Calculated properties

| Formula | Case | Theory | Result |
|---|---|---|---|
| hydrogen-terminated 4H-SiC(0001) surface | neutral As atom on Si's site, cell area 0.98 nm² | r2SCAN+rVV10 | mean length of the As atom's bonds to the host (in the top atomic layer, without that site's H) 2.01 Å |
| clean Si(001)-2×1, with its top layer of As | neutral As atom on Si's site, 2.36 nm² cell | r2SCAN+rVV10 | mean length of the As atom's bonds to the host (in the ninth atomic layer) 2.43 Å |
| clean Si(001)-2×1, with its top layer of Sb | neutral As atom on Si's site, 2.36 nm² cell | r2SCAN+rVV10 | average As–host bond length for As in the second atomic layer 2.57 Å; mean length of the As atom's bonds to the host (in the third atomic layer (between the dimer rows)) 2.45 Å; mean length of the As atom's bonds to the host (in the fourth atomic layer (between the dimer rows)) 2.45 Å; mean length of the As atom's bonds to the host (in the fourth atomic layer (under a dimer row)) 2.41 Å; mean distance from arsenic in the sixth atomic layer to its bonded host neighbours 2.43 Å; mean length of the As atom's bonds to the host (in the ninth atomic layer) 2.43 Å |